First-principles data

derived from r2SCAN and from the RPA on the volume (on r2SCAN's orbitals) run on Zr₂Li₆O₇ (C2/c) finished: decrease in size with the random phase approximation = 0.2 %
the RPA on formation and cohesion (on r2SCAN's orbitals) run on CuK₂As (Cmcm) finished: formation energy in the random phase approximation = -0.45 eV per atom
r2SCAN+U run on ordered Na₀.₅Li₀.₅FeSi₂O₆ (C2) finished: E_form = -2.67 eV per atom
r²SCAN run on HgAg₂GeSe₄ (I-42m) finished: bulk modulus B = 49 GPa